## SnSi3Ge4 in Amm2, +1.2% uniaxial strain along [010]
GGA-PBEsol results
atomic volume: 23.2 A^3/atom

## TiSn3S8, nanosheet, cell parameters taken from ZrSn3S8
r²SCAN results
VBM depth below vacuum: 6.93 eV